Simulation summary

Formula, Symmetry, Case, Theory, Remark, Result
Ir7Zn, Fm-3m, "neutral Zn vacancy, 32-atom cell, Zn-rich", HSE06 hybrid DFT, doubtful: it includes the strain energy of another functional's geometry, energy of formation 2.7 eV
AgSbO2, P21/m, -, r2SCAN meta-GGA, -, compression modulus 35 GPa
ordered Cd0.8Hg0.2S0.2Te0.8 (11-20), R3m, 6.8 Å film, r2SCAN meta-GGA, -, specific surface energy 0.3 J/m2
PtAu7, Fm-3m, "neutral Au-on-Pt antisite, 32-atom cell", HSE12s, -, density of states within about 0.4 eV of the Fermi energy 0.211 states/eV per atom